We ran HSE06 ΔSCF on r2SCAN+rVV10 geometries on an O atom (in C2H4O; bonded to C, and to Si of the surface) of reacted MeCHO (inserted into a surface Si-O bond) on dehydrated a-SiO$_{2}$ surface carrying free OH groups (1.4 per nm²) alongside strained, exposed Si atoms (coverage 0.69 per nm²) (remark: its lab check passed, but had no case like this; one small patch, and a learned potential made the glass; the surface is metastable, as it has a lower form; other products may be lower) and found that its O 1s core-electron binding energy (CEBE) from the adsorbate-free substrate's vacuum level on a scale anchored to one measured line is 537.97 eV and its ΔE$_{B}$(O 1s) relative to the substrate line is -0.19 eV. When a surface O atom (bonded to 5 Al; 2.1 Å below the adsorbate-free surface's top heavy atom) beside reacted trisilylamine (split into H8NSi3 (on Al and O) and H (on Al)) on pristine (0001) facet of α-phase Al$_{2}$O$_{3}$ (coverage 0.73 per nm²) is calculated with PBEsol ΔSCF on r2SCAN+rVV10 geometries (remark: its lab check passed, but had no case like this; other products may be lower), the O 1s core-electron binding energy (CEBE) from the adsorbate-free substrate's vacuum level on a scale anchored to one measured line is 535.96 eV and the ΔE$_{B}$(O 1s) relative to the substrate line is 0.49 eV. When an O atom (bonded to C) of intact adsorbed CO on Ru(0001) with 1 ML of H in fcc sites (coverage 0.99 per nm²) is calculated with PBEsol ΔSCF on r2SCAN+rVV10 geometries, the O 1s BE (vs. E$_{F}$, one-point calibration to experiment) is 532.38 eV. When a surface O atom (bonded to Hf, and to C of the adsorbate; level with the adsorbate-free surface's top heavy atom) beside intact adsorbed acetylacetone (enol) on hydroxylated m-HfO$_{2}$(-111) with terminal and bridging OH coverages of 2.3 and 2.3 nm⁻² (coverage 0.76 per nm²) is calculated with r2SCAN ΔSCF on r2SCAN+rVV10 geometries (remark: its lab check passed, but had no case like this; at best metastable, as a reacted form is lower; a bond of the surface opens), the O 1s core-electron binding energy (CEBE) from the adsorbate-free substrate's vacuum level on a scale anchored to one measured line is 535.81 eV, the ΔE$_{B}$(O 1s) relative to the substrate line is 0.60 eV, the initial-state part of BE(O 1s) − BE(substrate O 1s) is 0.05 eV and the final-state contribution to the O 1s core-level shift relative to the substrate peak is 0.55 eV. We ran r2SCAN ΔSCF on r2SCAN+rVV10 geometries on an O atom (bonded to H and C; donating an H bond to O) of intact adsorbed acetic acid on bare amorphous InGaZnO4 (coverage 0.86 per nm²) (remark: its lab check passed, but had no case like this; one small patch, and a learned potential made the glass; at best metastable, as a reacted form is lower) and found that its O 1s core-electron binding energy (CEBE) from the adsorbate-free substrate's vacuum level on a scale anchored to one measured line is 538.63 eV, its ΔE$_{B}$(O 1s) relative to the substrate line is 2.60 eV, its initial-state part of BE(O 1s) − BE(substrate O 1s) is 1.09 eV and its final-state contribution to the O 1s core-level shift relative to the substrate peak is 1.51 eV. We ran r2SCAN ΔSCF on r2SCAN+rVV10 geometries on an O atom (in Cl2MoO; bonded to Mo, and to 2 Co of the surface) of reacted MoOCl4 (split into Cl2MoO (on Co) and 2 × Cl (on Co)) on bare Co(0001) (coverage 1.19 per nm²) (remark: its lab check passed, but had no case like this; other products may be lower) and found that its O 1s BE (vs. E$_{F}$, one-point calibration to experiment) is 530.59 eV. We ran RPBE ΔSCF on r2SCAN+rVV10 geometries on an O atom (bonded to Ru) of intact adsorbed RuO4 on O-covered Ir(111) (0.25 ML, fcc sites, 2×2) (coverage 0.98 per nm²) (remark: its lab check passed, but had no case like this; a bond of the surface opens) and found that its O 1s BE (vs. E$_{F}$, one-point calibration to experiment) is 529.37 eV.